Computed values

Q: What does rev-vdW-DF2 give for the H in-diffusion saddle point for the Si termination of CoSi2(111) (the most weakly bound atom of an adsorbed layer of 10.1 H atoms/nm² (5 per cell), with the others left on the surface, between its most stable site up to 2.58 Å deep and that 2.58 to 5.16 Å deep)?
A: The z(H) − z(top atoms of clean surface) is -3.78 angstrom, the nearest H–Co separation is 1.59 angstrom, the nearest H–Si separation is 1.64 angstrom, the minimum separation between this H and the remaining H adatoms is 5.03 angstrom and the q_Bader(H) is -0.60 e.

Task: estimate the rev-vdW-DF2 result for H at a subsurface interstitial site of Rh(100) (most stable subsurface site within 2.15 Å of the surface, 1.7 H per nm²).
Answer: z(H) − z(top atoms of clean surface) -1.70 angstrom, nearest H–Rh separation 1.79 angstrom and q_Bader(H) -0.04 e

Task: estimate the rev-vdW-DF2 result for the transition state for diffusion of H into the Si-terminated MnP-type RhSi(011) surface (axes b < a < c, 1.3 H atoms/nm², between its most stable site on the surface and that up to 2.15 Å deep).
Answer: z(H) − z(top atoms of clean surface) -1.88 angstrom, nearest H–Rh separation 1.63 angstrom, nearest H–Si separation 1.87 angstrom and q_Bader(H) -0.13 e

Q: What does rev-vdW-DF2 give for the H in-diffusion saddle point for the Al termination of RuAl(100) (the most weakly bound atom of an adsorbed layer of 9.8 H atoms/nm² (7 per cell), with the others left on the surface, between its most stable site up to 2.15 Å deep and that 2.15 to 4.3 Å deep)?
A: The z(H) − z(top atoms of clean surface) is -0.84 angstrom, the nearest H–Ru separation is 1.65 angstrom, the nearest H–Al separation is 1.78 angstrom, the minimum separation between this H and the remaining H adatoms is 3.01 angstrom and the q_Bader(H) is -0.52 e.